First-principles data

Crystal, Space group, Case, Functional, Result
Ag2KSbS4, "I-42m, tetragonal", "gap: HSE06, wavelength: 193, period: 100, width: 30, height: 150", "Meep, on r2SCAN with the gap of HSE06", wire-grid polarizer extinction ratio at 193 nm 28.5 dB; 193 nm transmittance as a wire-grid polarizer 28 %
Sn2Ta5Ge, "I4/mcm, tetragonal", "gap: HSE06, wavelength: 193, period: 100, width: 30, height: 150", "Meep, on r2SCAN", wire-grid polarizer extinction ratio at 193 nm 27.0 dB; 193 nm transmittance as a wire-grid polarizer 29 %
V2Ti2CrO8, "P1, triclinic", -, "Meep, on r2SCAN+U with the gap of HSE06", wire-grid polarizer extinction ratio at 193 nm 36.1 dB
ReI3, R-3m, -, "Meep, on r2SCAN with the gap of HSE06", wire-grid polarizer extinction ratio at 193 nm 24.5 dB; 193 nm transmittance as a wire-grid polarizer 29 %